First-principles data

Formula, Space group, System, Method, Remark, Result
surface-hydroxylated m-HfO2(-111) (2.3 OH_t and 2.3 OH_br per nm²), -, "Mg atom (bonded to 6 C, and to 2 O of the surface) of intact adsorbed MgCp2, θ = 0.76 nm⁻²", HSE06 ΔSCF on r2SCAN+rVV10 geometries, "its lab check passed, but had no case like this; partly dissociated, with a bond stretched by over 18%; its calibration, in a metal, may not carry over", "core-level Mg 2p3/2 binding energy (from the vacuum level of the adsorbate-free surface, calibrated to one measured line) 55.46 eV"
w-AlN, -, "Si_N, charge 0, spin 1/2, about C1 symmetry, nucleus: Al with 4 N at 1.87 to 1.90 Å, 4.84 Å from the atom with the most spin, mean of 2 alike", DD-PBE0 on HSE06 geometries, "rough, as it's sensitive to the k-mesh; the isotropic part lacks core polarization", isotropic ²⁷Al hyperfine coupling a 5.30 MHz; axial ²⁷Al hyperfine coupling b (A∥ = a + 2b) 1.76 MHz
"Ir(111), with a quarter layer of O in fcc hollows (2×2)", -, "B atom (bonded to O and 3 Ir of the surface) of reacted BH3 (split into B (on Ir and O), 2 × H (on Ir) and OH (with O from the slab, with no bond to the surface)), coverage 0.98 per nm²", r2SCAN ΔSCF on r2SCAN+rVV10 geometries, not checked against measurements; other products may be lower, "core-level B 1s binding-energy shift (relative to B bonded to 3 H in gaseous BH3, after adding the adsorbate-free surface's work function) -2.34 eV; initial-state part of the B 1s shift (relative to B bonded to 3 H in gaseous BH3, after adding the adsorbate-free surface's work function) 2.48 eV; final-state (screening) part of the B 1s shift (relative to B bonded to 3 H in gaseous BH3, after adding the adsorbate-free surface's work function) -4.82 eV"
"Mo(110), with half a layer of O in threefold hollows (2×1)", -, "surface O atom (bonded to 3 Mo, and to Hf of the adsorbate; 0.2 Å above the adsorbate-free surface's top heavy atom; one of 2 alike) beside intact adsorbed HfCp(NMe2)3, coverage 0.89 per nm²", r2SCAN ΔSCF on r2SCAN+rVV10 geometries, "its lab check passed, but had no case like this; at best metastable, as a reacted form is lower", "core-level O 1s binding energy (from the Fermi level, calibrated to one measured line) 530.41 eV"
pristine W(110), -, "N atom (bonded to 2 C and Hf) of intact adsorbed Hf(NMe2)4, θ = 0.88 nm⁻²", r2SCAN ΔSCF on r2SCAN+rVV10 geometries, "its lab check passed, but had no case like this; at best metastable, as a reacted form is lower; the hole is probably overscreened in this small cell; a charge-transfer final state, so the main line may lie higher", "core-level N 1s binding energy (from the Fermi level, calibrated to one measured line) 398.22 eV"
"one O2 molecule on free-standing monolayer 1H-WSe2 with two Se vacancies, one in each face and as close as they can be", -, physically adsorbed, rev-vdW-DF2 on r2SCAN+rVV10 geometries, the molecule can also react with the sheet, net spin moment 2 μB
"aqueous Ga(OH)F(H2O)-OGa(OH)2(H2O) + OH⁻ reaction (Ga–O cleavage, Ga2O3 cluster model)", -, "1 M etchant, +3 explicit H2O, hydrolytic cleavage", B3LYP-D4/C-PCM, "this method missed its lab check; the metal has fewer neighbors than in many solids, so may react far more easily than its film; the metal may hold too few waters; ωB97M-V's barriers on metals are below measured ones; forms with a further bridge, which can be much lower, were left out", Gibbs energy rise at 25 °C (between the two points that set ωB97M-V's barrier) 25.8 kJ/mol
Rh2Si, Pnma, "after r2SCAN structural relaxation, unit cell with b < a < c", HSE06 + Boltzmann transport with a constant mean free path, the same calculation in r2SCAN missed its lab check, ordinary weak-field Hall coefficient at 295 K (negative if electron-like) (field along a) 0.640 ×10⁻¹⁰ m³/C; ordinary weak-field Hall coefficient at 295 K (negative if electron-like) (field along b) -2.85 ×10⁻¹⁰ m³/C; ordinary weak-field Hall coefficient at 295 K (negative if electron-like) (field along c) -4.01 ×10⁻¹⁰ m³/C; ordinary weak-field Hall coefficient at 295 K (negative if electron-like) (averaged over directions) -2.07 ×10⁻¹⁰ m³/C
amorphous In-Ga-Zn oxide (In:Ga:Zn = 3:1:1), -, "O atom (bonded to 3 In; 2.66 Å from the defect) at an O vacancy holding one H (charge -1; as H on metal; the missing O was bonded to 3 In; nearest metals In at 1.8 Å, In at 2.0 Å, In at 2.5 Å, Zn at 2.6 Å and In at 3.6 Å)", r2SCAN, "such values missed their lab check; a learned potential made the glass; metals trap two of the electrons, and in HSE06 such forms are almost never as stable as charge +1", quadrupole coupling C_Q of ¹⁷O 5.16 MHz; field-gradient asymmetry η 0.28
a-InGaZnO4 (cooling rate 3 K/ps), -, "O atom (bonded to 2 In and 2 Zn; 3.25 Å from the defect) at an O vacancy holding one H (charge -1; as H on metal; the missing O was bonded to 2 In, 1 Ga and 1 Zn; nearest metals Zn at 1.7 Å, Ga at 1.7 Å, In at 2.0 Å, In at 2.3 Å and Zn at 3.2 Å)", r2SCAN, "such values missed their lab check; a learned potential made the glass; it may ionize in a larger cell; metals trap two of the electrons, and in HSE06 such forms are almost never as stable as charge +1", quadrupole coupling C_Q of ¹⁷O 2.86 MHz; field-gradient asymmetry η 0.86
RuGa, Pm-3m, shear displacement of 1/2[11-1] across the (112) slip plane, PBEsol on r2SCAN geometries, not checked against measurements, unstable stacking fault energy (relaxed only along the normal) 902 mJ/m²; fault energy after the whole slip (relaxed only along the normal) 902 mJ/m²
the aqueous cleavage of the Si-O bond of Si(OH)2F-OSiH3 (a cluster model of SiO2) by water (helped by acetic acid), -, "3 further explicit waters, etchant at 1 mol/L, associative path", r2SCAN-D4/SMD//B3LYP-D4, this method missed its lab check; the change with temperature is unreliable, "log10 of the Eyring rate per bond in s⁻¹ (80 °C, 1 mol/L of etchant) 3.7"
bare TiN(100), -, "surface Ti atom (bonded to 5 N, and to As of the adsorbate; 0.1 Å below the adsorbate-free surface's top heavy atom) beside intact adsorbed AsH3, coverage 0.86 per nm²", RPBE ΔSCF on r2SCAN+rVV10 geometries, "its lab check passed, but had no case like this; its calibration, in a metal, may not carry over", "core-level Ti 2p3/2 binding energy (from the Fermi level, calibrated to one measured line) 454.76 eV"
bare TiN(100) compared with a-Si3N4 terminated by 4.3 NH2 and 4.3 NH groups per nm², -, "initial uptake of RuO4 after the inhibitor HCOOH (100 Pa; a layer with a one-molecule gap in each cell wherever it stays), P_prec = 10 Pa", transition-state theory on r2SCAN+rVV10 (no better than guessing on published processes), "this method missed its lab check on sticking probabilities; first steps on ideal surfaces, not a film's selectivity; one patch of a glass that a learned potential made; the slab has a lower form; this approach missed its lab check on selectivity; uptake on Si3N4 may be too low; uptake on TiN(100) may be too high", log10 of the uptake rate on TiN(100) over that on Si3N4 (150 °C) 4.7; log10 of the uptake rate on TiN(100) over that on Si3N4 (250 °C) 4.5; log10 of the uptake rate on TiN(100) over that on Si3N4 (350 °C) 4.3
gas-phase abstraction Rh(acac)(cod) + OH → Rh(cyclo[CH2CH2CHCHCH2CHCHCH])(acac) + H2O, -, "acac: acetylacetonate, cod: 1,5-cyclooctadiene", transition-state theory with Eckart tunneling on r2SCAN-D4//ωB97X-D3(BJ), "not checked against measurements; overstated, as the saddle lies below the reactants", "log10 of the rate constant in cm³ molecule⁻¹ s⁻¹ (100 °C, high-pressure limit) -9.3; log10 of the rate constant in cm³ molecule⁻¹ s⁻¹ (200 °C, high-pressure limit) -9.2; log10 of the rate constant in cm³ molecule⁻¹ s⁻¹ (300 °C, high-pressure limit) -9.3; log10 of the rate constant in cm³ molecule⁻¹ s⁻¹ (400 °C, high-pressure limit) -9.6"
formation of adsorbed molybdenum and hydrogen atoms from adsorbed MoH on silicon-terminated hexagonal MoSi2(10-11), -, -, rev-vdW-DF2, "this method missed its lab check; the barrier may be too low, as DFT didn't follow the whole path", activation barrier from the adsorbed reactant 0.41 eV